- AgCuNiF6 (P-31c): r2SCAN+U ΔHf -1.82 eV atom⁻¹
- C5H4O3N2 (Cmc2_1): r2SCAN+rVV10 ΔHf -0.49 eV atom⁻¹
- Ca3MnN4 (Pmn2_1): r2SCAN ΔHf -0.85 eV atom⁻¹
- ZrRhGa4 (Cmcm): r2SCAN ΔHf -0.53 eV atom⁻¹
- kappa-phase Hf9Mo4Si: r2SCAN ΔHf -0.23 eV atom⁻¹
- RbTl3F6 (P2_1/c): r2SCAN ΔHf -2.20 eV atom⁻¹
- Pd5AgAu4 (P4/mmm): r2SCAN ΔHf -0.09 eV atom⁻¹
- MnPdPt2 (P4/mmm): r2SCAN ΔHf -0.47 eV atom⁻¹